compound, space group, method, cell volume per atom [Å^3/atom]
P12Rh4Sr, "Im-3, No. 204", DFT (PBE), 15.8